First-principles data

With DFT (LDA), we obtain for HgZn2Te3 (mercury zinc telluride) (No. 156) a mean atomic volume of 29 Å3/atom. Calculations on MgScTiCSn (No. 47) with HSE03 yield a calculated E_gap of 0.0 eV. Calculations on Te3SeO8 (No. 40) with r2SCAN+D3(BJ) yield an average bond length from Te to its 3 closest atoms of 1.911 angstrom. With DFT (r2SCAN), we obtain for K2HSCl (P21/m) (on the lattice of K2HSBr) (remark: without LO-TO splitting) a highest phonon wavenumber at q = 0 (without LO–TO splitting) of 2662 cm⁻¹. Calculations on CsKPdCl4 (cesium potassium palladium chloride) (No. 47) (biaxially strained by +3% in the (001) plane) with DFT-PBEsol yield a wavenumber of the lowest-lying optical phonon at the Brillouin zone centre (negative if imaginary) of 56.41 cm⁻¹, an average electronic part of the relative permittivity of 2.683 and a direction-averaged n(0) of 1.638. With rVV10, we obtain for TeSe2 (No. 12) (remark: doubtful: the gap is so narrow that the bands may be crossed or inverted) a calculated E_gap of 0.0 eV. With hybrid DFT (HSE06), we obtain for Cd3S2Se (Immm) (at 1.5 GPa) (remark: without LO-TO splitting) a highest phonon wavenumber at q = 0 (without LO–TO splitting) of 247 cm⁻¹. With DFT-PBEsol, we obtain for CoNiCu4 intermetallic (No. 123) a net magnetization of 0.3 Bohr magnetons per atom. With r2SCAN+rVV10, we obtain for Cs2KZrOBr5 (No. 107) a mean atomic volume of 34 Å3/atom. With CHGNet 0.3.0 (machine-learned potential), we obtain for Cd3SeTe2 (No. 164) (remark: without LO-TO splitting) a highest phonon wavenumber at q = 0 (without LO–TO splitting) of 97 cm⁻¹. With DFT (r2SCAN), we obtain for Ta2PtPd (Amm2) (on the lattice of Zr2PtPd) an average DOS within approximately ±0.2 eV of the Fermi level of 1.171 states/eV per atom, an average band velocity magnitude at EF of 2.474 10⁵ m/s, a Drude ħω_p (rms average over x, y and z) of 3.834 eV and a bulk resistivity × MFP, directional mean of 11.35 10⁻¹⁶ Ω m². Calculations on Fe3Ge (Fm-3m) with PBEsol+SOC yield a calculated E_gap of 0.0 eV. Calculations on CrB (Cmcm) with DFT (r2SCAN) yield a formation energy per atom of -0.4 eV atom⁻¹. Experimentally, CrB (Cmcm) has a formation enthalpy of -75.4 kJ/mol (orthorhombic). Calculations on RbKTl2Br2Cl2 (P2/m) with DFT-PBEsol yield a formation energy per atom of -1.4 eV atom⁻¹. With vdW-DF2, we obtain for Mg2HgI4 (magnesium mercury iodide) (No. 166) a formation energy per atom of -1.2 eV atom⁻¹. Calculations on CsRbCaH4 (cesium rubidium calcium hydride) (No. 107) (shear strain of +4.5% between the [100] and [001] directions) with hybrid DFT (HSE06) yield a calculated E_gap of 4.1 eV. Calculations on Y2LuAlO6 (yttrium lutetium aluminum oxide) (No. 148) (biaxially strained by -2% in the (10-10) plane) with DFT (r2SCAN) yield a static dielectric constant κ of 20. With MS-PBEl, we obtain for C54 titanium digermanide (No. 70) (+1% (001) biaxial strain, out-of-plane dimension fixed) an average DOS within approximately ±0.2 eV of the Fermi level of 0.355 states/eV per atom, an E(ε) − E(0) of 2.715 meV atom⁻¹ and a mean in-plane stress (negative in compression) of 2.852 GPa. Calculations on Al4TeSe3At4 (No. 1) with HISS (remark: doubtful: it includes the strain energy of another functional's geometry) yield a mixing energy relative to AlSeAt and AlTeAt in the C2/m structure of 4.007 meV atom⁻¹. Calculations on CaZn2As2 (calcium zinc arsenide) (No. 164) (biaxially strained by -1% in the (0001) plane) with DFT (LDA) yield a hole conductivity effective mass (directional harmonic mean) of 0.139 m_e. Calculations on delafossite silver aluminate (No. 166) with DFT (r2SCAN) yield a wavenumber of the lowest-lying optical phonon at the Brillouin zone centre (negative if imaginary) of 95.72 cm⁻¹, an average lattice thermal conductivity at 300 K of 43.90 W/(m·K), a κL perpendicular to c at 300 K of 46.14 W/(m·K), a lattice contribution to the c-axis thermal conductivity at 300 K of 39.41 W/(m·K) and a mean phonon thermal conductivity κph at 300 K, excluding phonon-isotope scattering of 44.42 W/(m·K). Calculations on Ga2AlP3 (gallium aluminum phosphide) (No. 25) with hybrid DFT (HSE06) yield a calculated E_gap of 2.3 eV. With DFT (r2SCAN), we obtain for Ta2Ni4Al3Ge3 (I4/mmm) an average DOS within approximately ±0.4 eV of the Fermi level of 0.292 states/eV per atom. Calculations on In5AlP6 (P-4m2) with DFT-PBEsol yield a formation energy per atom of -0.3 eV atom⁻¹. Calculations on A15 vanadium-gallium (No. 223) (biaxially strained by +1.5% in the (001) plane) with DFT (r2SCAN) yield an average DOS within approximately ±0.2 eV of the Fermi level of 1.578 states/eV per atom, an E(ε) − E(0) of 1.921 meV atom⁻¹ and a mean in-plane stress (negative in compression) of 2.470 GPa. With DFT (r2SCAN), we obtain for ordered ZnS0.4Te0.6 (No. 160) an average electron effective mass of 0.16 m_e. With DFT-PBEsol, we obtain for ZnInAlS4 (zinc indium aluminum sulfide) (No. 82) (biaxially strained by -3% in the (100) plane) a static dielectric constant κ of 9. With hybrid DFT (HSE06), we obtain for Y2TeH4 (R-3m) a wavenumber of the lowest-lying optical phonon at the Brillouin zone centre (negative if imaginary) of 109.3 cm⁻¹. Calculations on ordered Mg0.5Zn0.5O (No. 115) (+1% uniaxial strain parallel to [001]) with DFT (r2SCAN) yield a mean atomic volume of 12 Å3/atom. With DFT (r2SCAN), we obtain for NiBi2 (C2/m) (+1.6% uniaxial strain along [001]) a mean atomic volume of 24 Å3/atom. With hybrid DFT (HSE06), we obtain for Pb2CaSbBr2Cl (No. 123) a mean atomic volume of 34 Å3/atom. Calculations on Rb5AgO2Te (No. 123) with DFT-PBEsol yield a C44 of 6.41 GPa, a maximum zone-centre phonon frequency ω_max of the modelled cell of 526.2 cm⁻¹, a Poisson's ratio (Voigt–Reuss–Hill average) of 0.308, a polycrystalline longitudinal sound velocity of 2.983 km/s, a transverse wave speed cT in a polycrystalline solid of 1.571 km/s and an elastic-constant Debye temperature TD of 162.8 K.